First-principles data

LAK on r2SCAN+rVV10 geometries predicts that 2H-MoS2 (P63/mmc) with Ti on 4.17% of the Mo sites (7.7×10²⁰ cm⁻³) (bulk layered crystal, periodic array of neutral dopants, at the undoped r2SCAN+rVV10 lattice, no spin-orbit coupling) (remark: not checked against measurements; its carriers just fill a band of the ordered array, and might be free in a random alloy) has a shift on doping of the lowest level into which the valence band edge splits of -0.671 eV, a spectral weight of the lowest level into which the valence band edge splits of 10 %, a shift on doping of the second-lowest level into which the valence band edge splits of 0.150 eV and a spectral weight of the second-lowest level into which the valence band edge splits of 88 %.

TASK on r2SCAN geometries predicts that AlSb (F-43m) with a substitutional oxygen concentration of 1.1×10²¹ cm⁻³ (6.25% of the antimony sublattice) (periodic array of neutral dopants, undoped r2SCAN+rVV10 lattice, site symmetry 3m, no SOC) (remark: not checked against measurements) has a shift on doping of the lowest level into which the valence band edge splits (majority spin) of -0.209 eV, a spectral weight of the lowest level into which the valence band edge splits (majority spin) of 13 %, a shift on doping of the second-lowest level into which the valence band edge splits (majority spin) of -0.076 eV, a spectral weight of the second-lowest level into which the valence band edge splits (majority spin) of 51 %, a shift on doping of the third-lowest level into which the valence band edge splits (majority spin) of 0.208 eV and a spectral weight of the third-lowest level into which the valence band edge splits (majority spin) of 15 %.

r²SCAN predicts that InAlP₂ (space group P-4m2) with 12.5% of the Al atoms replaced by C (1.4×10²¹ cm⁻³) (ordered-alloy crystal, periodically repeated neutral dopant, fixed undoped r2SCAN cell, mirror-only (m) site, no spin–orbit coupling) (remark: not checked against measurements; another form is close in energy, and other methods may prefer it; the valence band edge is ill-defined) has a shift on doping of the lowest level into which the valence band edge splits (majority spin) of 0.020 eV, a spectral weight of the lowest level into which the valence band edge splits (majority spin) of 45 %, a shift on doping of the second-lowest level into which the valence band edge splits (majority spin) of 0.132 eV, a spectral weight of the second-lowest level into which the valence band edge splits (majority spin) of 12 %, a shift on doping of the third-lowest level into which the valence band edge splits (majority spin) of 0.546 eV and a spectral weight of the third-lowest level into which the valence band edge splits (majority spin) of 24 %.

LAK on r2SCAN geometries predicts that zinc-doped AlAs (F-43m) with a dopant concentration of 3.4×10²⁰ atoms/cm³ (1.56% of the aluminum replaced) (neutral dopants on a regular lattice, r2SCAN cell of the dopant-free crystal, SOC off) (remark: not checked against measurements) has a shift on doping of the lowest level into which the valence band edge splits of -0.260 eV, a spectral weight of the lowest level into which the valence band edge splits of 14 %, a shift on doping of the second-lowest level into which the valence band edge splits of 0.088 eV and a spectral weight of the second-lowest level into which the valence band edge splits of 85 %.

HSE06 on r2SCAN geometries gives Zn₂SnO₄ (P₄₁₂₂) with 12.5% W substitution for Zn (3.1×10²¹ cm⁻³) (neutral dopants periodically arranged on sites of symmetry 2 with 6-fold oxygen coordination, undoped lattice constants from r2SCAN, SOC omitted) (remark: not checked against measurements; the valence band edge is ill-defined) a shift on doping of the lowest level into which the valence band edge splits (majority spin) of -0.202 eV, a spectral weight of the lowest level into which the valence band edge splits (majority spin) of 24 %, a shift on doping of the second-lowest level into which the valence band edge splits (majority spin) of -0.153 eV, a spectral weight of the second-lowest level into which the valence band edge splits (majority spin) of 24 %, a shift on doping of the third-lowest level into which the valence band edge splits (majority spin) of 0.017 eV and a spectral weight of the third-lowest level into which the valence band edge splits (majority spin) of 23 %.

TASK on r2SCAN geometries predicts that nitrogen-doped SiGe (F-43m) with a dopant concentration of 2.2×10²⁰ atoms/cm³ (0.926% of the germanium replaced) (ordered alloy, periodic neutral dopants on 3m-symmetry sites, pristine r2SCAN cell, no SOC) (remark: not checked against measurements) has a shift on doping of the lowest level into which the valence band edge splits (majority spin) of -0.032 eV, a spectral weight of the lowest level into which the valence band edge splits (majority spin) of 64 %, a shift on doping of the second-lowest level into which the valence band edge splits (majority spin) of 0.040 eV and a spectral weight of the second-lowest level into which the valence band edge splits (majority spin) of 31 %.

r²SCAN predicts that In-site-doped InN (P63mc, [Si]/([Si]+[In]) = 6.25%, N_Si = 2.0×10²¹ cm⁻³) (neutral dopants on a regular lattice, r2SCAN cell of the dopant-free crystal, SOC off) (remark: not checked against measurements) has a shift on doping of the lowest level into which the valence band edge splits of -0.592 eV, a spectral weight of the lowest level into which the valence band edge splits of 8 %, a shift on doping of the second-lowest level into which the valence band edge splits of -0.037 eV and a spectral weight of the second-lowest level into which the valence band edge splits of 77 %.

HSE06 on r2SCAN geometries predicts that InGaZnO₄ (R3m) containing 1.4×10²¹ cm⁻³ of Mn_Zn defects (11.1% of Zn sites) (crystal with separate Ga and Zn layers, neutral dopants in a periodic supercell, undoped r2SCAN lattice parameters, without SOC) (remark: not checked against measurements; the valence band edge is ill-defined) has a shift on doping of the lowest level into which the valence band edge splits (majority spin) of -0.197 eV, a spectral weight of the lowest level into which the valence band edge splits (majority spin) of 50 %, a shift on doping of the second-lowest level into which the valence band edge splits (majority spin) of 1.073 eV and a spectral weight of the second-lowest level into which the valence band edge splits (majority spin) of 34 %.